Within r2SCAN, MgPd5Te(1 1 2) (No. 123) is found to have a work function φ of 4.65 eV.
Within r2SCAN, ZrSb(2 0 1) (No. 198) is found to have a work function φ of 4.00 eV.
The (112) surface of CeCuAsH (P4/nmm) was studied in r2SCAN, where its work function φ equals 3.17 eV.
The (110) surface of ScNi2Ge (Fm-3m) (no spin) was studied in r2SCAN, where its work function φ equals 3.65 eV.
MnFeGe(0001) (No. 164) was studied in r2SCAN, where its work function φ equals 3.68 eV.
Ta2Cr3Si(1 0 0) (No. 63) (non-spin-polarized) was studied in r2SCAN, where its work function φ equals 4.08 eV.
Within PBEsol, PdAu6(10-14) (No. 166) is found to have a work function φ of 5.09 eV.
Within r2SCAN, Sc5O7(1 0 -2) (No. 12) is found to have a work function φ of 2.68 eV.
Within PBEsol, TaFeGe(1 0 1) (No. 62) (non-spin-polarized) is found to have a work function φ of 4.30 eV.
ThPt2Si2(1 0 0) (No. 129) was studied in r2SCAN, where its work function φ equals 4.09 eV.
Within r2SCAN, Sc2Ni6Ge(0 0 1) (No. 12) (non-spin-polarized) is found to have a work function φ of 4.07 eV.
Ti6CO2(10-10) (No. 162) was studied in PBEsol, where its work function φ equals 3.20 eV.